First-principles data

[r²SCAN] Pr2Ni3Ge5 (Ibam): plasma energy = 3.18 eV, √⟨v_F²⟩ = 4.76 ×10⁵ m/s, interconnect figure of merit ρλ = 25.1 ×10⁻¹⁶ Ω m², lowest Drude plasma frequency = 2.48 eV, plasma frequency along the direction where it is highest = 3.64 eV, ρ0λ along the best axis = 19.3 ×10⁻¹⁶ Ω m²
[r²SCAN] Mg4Pt7Si6 (Im-3m): plasma energy = 1.41 eV, √⟨v_F²⟩ = 2.96 ×10⁵ m/s, interconnect figure of merit ρλ = 77.3 ×10⁻¹⁶ Ω m²
[r²SCAN] monoclinic cobalt palladium selenide CoPdSe₄ (P2₁/c): plasma energy = 2.68 eV, √⟨v_F²⟩ = 3.42 ×10⁵ m/s, interconnect figure of merit ρλ = 26.0 ×10⁻¹⁶ Ω m², lowest Drude plasma frequency = 2.49 eV, plasma frequency along the direction where it is highest = 2.85 eV, ρ0λ along the best axis = 23.2 ×10⁻¹⁶ Ω m²
[r²SCAN] Zr5In3S (P63/mcm): plasma energy = 2.10 eV, √⟨v_F²⟩ = 2.47 ×10⁵ m/s, interconnect figure of merit ρλ = 29.8 ×10⁻¹⁶ Ω m², lowest Drude plasma frequency = 1.81 eV, plasma frequency along the direction where it is highest = 2.58 eV, ρ0λ along the best axis = 19.9 ×10⁻¹⁶ Ω m²
[r²SCAN] orthorhombic magnesium zirconium germanide MgZrGe (Pnma): plasma energy = 2.58 eV, √⟨v_F²⟩ = 3.67 ×10⁵ m/s, interconnect figure of merit ρλ = 29.5 ×10⁻¹⁶ Ω m², lowest Drude plasma frequency = 2.28 eV, plasma frequency along the direction where it is highest = 2.76 eV, ρ0λ along the best axis = 26.3 ×10⁻¹⁶ Ω m²
[r²SCAN] orthorhombic Co-Ni-Al compound Co₂NiAl₉ (Immm): plasma energy = 2.83 eV, √⟨v_F²⟩ = 3.95 ×10⁵ m/s, interconnect figure of merit ρλ = 26.1 ×10⁻¹⁶ Ω m², lowest Drude plasma frequency = 2.64 eV, plasma frequency along the direction where it is highest = 3.04 eV, ρ0λ along the best axis = 22.0 ×10⁻¹⁶ Ω m²
[r²SCAN] tetragonal Y-Hf-Pd compound YHfPd₂ (P4/mmm): plasma energy = 4.98 eV, √⟨v_F²⟩ = 4.70 ×10⁵ m/s, interconnect figure of merit ρλ = 10.2 ×10⁻¹⁶ Ω m², lowest Drude plasma frequency = 3.87 eV, plasma frequency along the direction where it is highest = 5.46 eV, ρ0λ along the best axis = 8.93 ×10⁻¹⁶ Ω m²
[r²SCAN] tetragonal strontium magnesium iridium germanide SrMgIrGe₂ (I4̄m2): plasma energy = 3.74 eV, √⟨v_F²⟩ = 4.15 ×10⁵ m/s, interconnect figure of merit ρλ = 16.0 ×10⁻¹⁶ Ω m², lowest Drude plasma frequency = 3.56 eV, plasma frequency along the direction where it is highest = 3.83 eV, ρ0λ along the best axis = 14.2 ×10⁻¹⁶ Ω m²
[r²SCAN] orthorhombic sodium palladium hydride Na₃PdH₄ (Pmn2₁): plasma energy = 2.73 eV, √⟨v_F²⟩ = 5.48 ×10⁵ m/s, interconnect figure of merit ρλ = 36.4 ×10⁻¹⁶ Ω m², lowest Drude plasma frequency = 1.77 eV, plasma frequency along the direction where it is highest = 4.00 eV, ρ0λ along the best axis = 17.8 ×10⁻¹⁶ Ω m²
[r²SCAN] monoclinic Sr-Ru-Sn compound SrRuSn₂ (P2₁/m): plasma energy = 2.97 eV, √⟨v_F²⟩ = 4.20 ×10⁵ m/s, interconnect figure of merit ρλ = 24.6 ×10⁻¹⁶ Ω m², lowest Drude plasma frequency = 2.55 eV, plasma frequency along the direction where it is highest = 3.32 eV, ρ0λ along the best axis = 19.2 ×10⁻¹⁶ Ω m²
[r²SCAN] NbSnBi (Fddd): plasma energy = 2.63 eV, √⟨v_F²⟩ = 3.92 ×10⁵ m/s, interconnect figure of merit ρλ = 29.4 ×10⁻¹⁶ Ω m², lowest Drude plasma frequency = 2.48 eV, plasma frequency along the direction where it is highest = 2.87 eV, ρ0λ along the best axis = 25.1 ×10⁻¹⁶ Ω m²
[r²SCAN] tetragonal Cu-Ag-Au compound CuAg₂Au (I4/mmm): plasma energy = 7.70 eV, √⟨v_F²⟩ = 11.7 ×10⁵ m/s, interconnect figure of merit ρλ = 10.0 ×10⁻¹⁶ Ω m², lowest Drude plasma frequency = 7.69 eV, plasma frequency along the direction where it is highest = 7.71 eV, ρ0λ along the best axis = 10.0 ×10⁻¹⁶ Ω m²
[r²SCAN] MgAu2Zn5 (Immm): plasma energy = 7.26 eV, √⟨v_F²⟩ = 11.2 ×10⁵ m/s, interconnect figure of merit ρλ = 11.0 ×10⁻¹⁶ Ω m², lowest Drude plasma frequency = 7.06 eV, plasma frequency along the direction where it is highest = 7.55 eV, ρ0λ along the best axis = 10.2 ×10⁻¹⁶ Ω m²
[r²SCAN] Zn3Al2 (R-3m): plasma energy = 9.90 eV, √⟨v_F²⟩ = 14.0 ×10⁵ m/s, interconnect figure of merit ρλ = 7.47 ×10⁻¹⁶ Ω m², lowest Drude plasma frequency = 9.59 eV, plasma frequency along the direction where it is highest = 10.49 eV, ρ0λ along the best axis = 6.97 ×10⁻¹⁶ Ω m²
[r²SCAN] tetragonal Zr-Pd-Zn compound Zr₂Pd₂Zn (P4/mbm): plasma energy = 3.67 eV, √⟨v_F²⟩ = 3.59 ×10⁵ m/s, interconnect figure of merit ρλ = 14.5 ×10⁻¹⁶ Ω m², lowest Drude plasma frequency = 3.16 eV, plasma frequency along the direction where it is highest = 4.52 eV, ρ0λ along the best axis = 11.0 ×10⁻¹⁶ Ω m²
[r²SCAN] Mg2NiPdGa4 (Amm2): plasma energy = 5.77 eV, √⟨v_F²⟩ = 7.97 ×10⁵ m/s, interconnect figure of merit ρλ = 12.5 ×10⁻¹⁶ Ω m², lowest Drude plasma frequency = 4.58 eV, plasma frequency along the direction where it is highest = 6.55 eV, ρ0λ along the best axis = 9.94 ×10⁻¹⁶ Ω m²
[r²SCAN] Mg2AgGa (P4/mmm): plasma energy = 8.21 eV, √⟨v_F²⟩ = 12.8 ×10⁵ m/s, interconnect figure of merit ρλ = 9.79 ×10⁻¹⁶ Ω m², lowest Drude plasma frequency = 7.45 eV, plasma frequency along the direction where it is highest = 8.57 eV, ρ0λ along the best axis = 9.27 ×10⁻¹⁶ Ω m²
[r²SCAN] Mg2HfAu3 (P4/mmm): plasma energy = 5.85 eV, √⟨v_F²⟩ = 7.74 ×10⁵ m/s, interconnect figure of merit ρλ = 11.7 ×10⁻¹⁶ Ω m², lowest Drude plasma frequency = 4.43 eV, plasma frequency along the direction where it is highest = 6.45 eV, ρ0λ along the best axis = 9.61 ×10⁻¹⁶ Ω m²
[r²SCAN] HfNiPtCu (I-4m2): plasma energy = 4.68 eV, √⟨v_F²⟩ = 5.80 ×10⁵ m/s, interconnect figure of merit ρλ = 13.8 ×10⁻¹⁶ Ω m², lowest Drude plasma frequency = 4.21 eV, plasma frequency along the direction where it is highest = 5.49 eV, ρ0λ along the best axis = 9.81 ×10⁻¹⁶ Ω m²
[r²SCAN] tetragonal Ti-V-Fe compound TiV₃Fe₄ (P4/mmm): plasma energy = 4.48 eV, √⟨v_F²⟩ = 3.58 ×10⁵ m/s, interconnect figure of merit ρλ = 9.50 ×10⁻¹⁶ Ω m², lowest Drude plasma frequency = 4.03 eV, plasma frequency along the direction where it is highest = 4.69 eV, ρ0λ along the best axis = 8.80 ×10⁻¹⁶ Ω m²
[r²SCAN] hexagonal Ti-Rh-Au compound Ti₃Rh₂Au₃ (P6̄2m): plasma energy = 2.76 eV, √⟨v_F²⟩ = 2.58 ×10⁵ m/s, interconnect figure of merit ρλ = 17.8 ×10⁻¹⁶ Ω m², lowest Drude plasma frequency = 2.66 eV, plasma frequency along the direction where it is highest = 2.95 eV, ρ0λ along the best axis = 17.7 ×10⁻¹⁶ Ω m²
[r²SCAN] tetragonal Ni-Cu compound NiCu₃ (P4/mmm): plasma energy = 6.45 eV, √⟨v_F²⟩ = 5.89 ×10⁵ m/s, interconnect figure of merit ρλ = 7.31 ×10⁻¹⁶ Ω m², lowest Drude plasma frequency = 6.45 eV, plasma frequency along the direction where it is highest = 6.46 eV, ρ0λ along the best axis = 6.81 ×10⁻¹⁶ Ω m²
[r²SCAN] L12 Fe₃Ga: plasma energy = 3.73 eV, √⟨v_F²⟩ = 4.09 ×10⁵ m/s, interconnect figure of merit ρλ = 16.3 ×10⁻¹⁶ Ω m², degree of spin polarization of the current = 13 %
[r²SCAN] monoclinic strontium tantalum oxide Sr₃TaO₆ (P2₁/c): plasma energy = 0.57 eV, √⟨v_F²⟩ = 0.82 ×10⁵ m/s, interconnect figure of merit ρλ = 140 ×10⁻¹⁶ Ω m², lowest Drude plasma frequency = 0.44 eV, plasma frequency along the direction where it is highest = 0.70 eV, ρ0λ along the best axis = 107 ×10⁻¹⁶ Ω m²
[r²SCAN] tetragonal W-Rh-Zn compound WRh₅Zn₄ (P4/mmm): plasma energy = 6.02 eV, √⟨v_F²⟩ = 6.03 ×10⁵ m/s, interconnect figure of merit ρλ = 8.57 ×10⁻¹⁶ Ω m², lowest Drude plasma frequency = 4.58 eV, plasma frequency along the direction where it is highest = 6.63 eV, ρ0λ along the best axis = 7.08 ×10⁻¹⁶ Ω m²
[r²SCAN] tetragonal calcium platinum phosphide CaPt₃P (I4mm): plasma energy = 3.86 eV, √⟨v_F²⟩ = 3.84 ×10⁵ m/s, interconnect figure of merit ρλ = 13.5 ×10⁻¹⁶ Ω m², lowest Drude plasma frequency = 3.45 eV, plasma frequency along the direction where it is highest = 4.58 eV, ρ0λ along the best axis = 9.55 ×10⁻¹⁶ Ω m²
[r2SCAN+rVV10] orthorhombic NdSeTe₂ (Cmcm): plasma energy = 6.46 eV, √⟨v_F²⟩ = 16.9 ×10⁵ m/s, interconnect figure of merit ρλ = 20.0 ×10⁻¹⁶ Ω m², lowest Drude plasma frequency = 0.37 eV, plasma frequency along the direction where it is highest = 8.04 eV, ρ0λ along the best axis = 12.9 ×10⁻¹⁶ Ω m²
[r²SCAN] monoclinic yttrium gallium germanide YGaGe (Cc): plasma energy = 1.74 eV, √⟨v_F²⟩ = 4.82 ×10⁵ m/s, interconnect figure of merit ρλ = 83.9 ×10⁻¹⁶ Ω m², lowest Drude plasma frequency = 1.68 eV, plasma frequency along the direction where it is highest = 1.82 eV, ρ0λ along the best axis = 77.0 ×10⁻¹⁶ Ω m²
[r²SCAN] hexagonal scandium sulfide Sc₂S (P6₃/mmc): plasma energy = 2.38 eV, √⟨v_F²⟩ = 2.56 ×10⁵ m/s, interconnect figure of merit ρλ = 24.7 ×10⁻¹⁶ Ω m², lowest Drude plasma frequency = 2.33 eV, plasma frequency along the direction where it is highest = 2.47 eV, ρ0λ along the best axis = 23.4 ×10⁻¹⁶ Ω m²
[r²SCAN] tetragonal europium cobalt silicide EuCo₂Si₂ (I4/mmm): plasma energy = 3.55 eV, √⟨v_F²⟩ = 3.38 ×10⁵ m/s, interconnect figure of merit ρλ = 14.6 ×10⁻¹⁶ Ω m², lowest Drude plasma frequency = 3.05 eV, plasma frequency along the direction where it is highest = 4.39 eV, ρ0λ along the best axis = 10.4 ×10⁻¹⁶ Ω m²
[r²SCAN] RhIr2Sn4 (C2/m): plasma energy = 4.13 eV, √⟨v_F²⟩ = 5.98 ×10⁵ m/s, interconnect figure of merit ρλ = 18.1 ×10⁻¹⁶ Ω m², lowest Drude plasma frequency = 2.78 eV, plasma frequency along the direction where it is highest = 5.57 eV, ρ0λ along the best axis = 10.5 ×10⁻¹⁶ Ω m²
[r²SCAN] tetragonal Ta-Au compound Ta₃Au₄ (I4/mmm): plasma energy = 3.31 eV, √⟨v_F²⟩ = 3.22 ×10⁵ m/s, interconnect figure of merit ρλ = 15.6 ×10⁻¹⁶ Ω m², lowest Drude plasma frequency = 1.75 eV, plasma frequency along the direction where it is highest = 3.86 eV, ρ0λ along the best axis = 11.4 ×10⁻¹⁶ Ω m²